With HISS, we obtain for a (010)-oriented surface of double perovskite IrLa₂MgO₆ (11.2 Å thick layer) a magnetic moment of 0.10 μB per atom. With DFT-PBEsol, we obtain for a (001) thin film of NiPd₂ (slab thickness ca. 12 Å, Miller indices {110} in the underlying cubic lattice, Rh substitution at the outermost Pd positions) a magnetic moment of 0.71 μB per atom. With DFT-PBEsol, we obtain for a (111) film of MoO2 (about 8 Å thick, with S for the outermost O) a magnetic moment of 0.20 μB per atom. With r2SCAN+rVV10, we obtain for a (100)-oriented surface of perovskite CoNaF₃ (5.6 Å thick layer) (remark: not the ground state) a magnetic moment of 0.60 μB per atom.